At the GGA-PBEsol level, a (0001) film of VSi2 (about 8 Å thick, with Nb for the outermost V) shows a vacuum work function of 3.73 eV.